Calculated properties

[r2SCAN+rVV10 with HSE06 band edges] Ag2CdGeTe2Se2 (C2), interstitial H: ε(+/-) − Ev = 0.68 eV, Ec − ε(+/-) = 0.11 eV
[DFT-HSE06] cubic BAs (F4̄3m), v(As)-C(As) pair (remark: C_As–v_As(0) can rearrange into a lower defect; at or just beyond a band edge in HSE06): ε(+/0) − Ev = -0.06 eV, donor ionization energy (+/0) = 1.88 eV
[DFT-r2SCAN] chalcopyrite ZnSnP₂ (I4̄2d), neutral v(P) center, P-rich: unrelaxed defect formation energy = 2.67 eV, ΔM_tot = 1 μB
[DFT-r2SCAN] NbW5 (Cmmm), (110) surface, ending in W over W, W, W and W: workfunction = 4.23 eV
[r2SCAN with HSE06 band edges] strontium niobium nitride (Sr₂NbN₃) (C2/c), Ti(Nb) center: emission bandwidth at room temperature for electron capture by a center of charge 0 = 0.42 eV
[r2SCAN with HSE06 band edges] HfOS (P213), interstitial O, in the growth that favours it most: defect formation energy ΔHD,q (q = +2, EF = EV) = 1.95 eV, defect formation energy ΔHD,q (q = +1, EF = EV) = 2.41 eV, defect formation energy ΔHD,q (q = 0, EF = EV) = 2.93 eV, defect formation energy ΔHD,q (q = -1, EF = EV) = 6.20 eV, defect formation energy ΔHD,q (q = -2, EF = EV) = 8.77 eV
[DFT-HSE06] HgC₁₀N₂H₈Br₂ (Cmmm): theoretical energy band gap of an isolated layer = 2.08 eV
[DFT-r2SCAN] barium tin nitride (Ba₉Sn₃N₂) (P3̄m1), (0001) surface, terminated by Sn over 3 Ba: E_surf = 0.37 J m-2
[r2SCAN with HSE06 band edges] copper indium gallium selenide (Cu₃In₂GaSe₆) (C2), Mg(Ga) center: acceptor ionization energy (0/-) = 0.04 eV, Ec − ε(0/-) = 0.91 eV
[DFT-r2SCAN] tantalum niobium carbide (Ta₅NbC₆) (C2/m): theoretical Eg (with SOC) = 0.00 eV
[r2SCAN with HSE06 band edges] α-Al₂O₃ (R3̄c), Nᵢ center, in the growth that favours it most (remark: further charges may be stable): formation energy (EF = Eg/2) = 8.15 eV
[DFT-r2SCAN] CrThS3 (Pnma), (010) surface, ending in half a plane of Cr over S: E_surf = 0.85 J m-2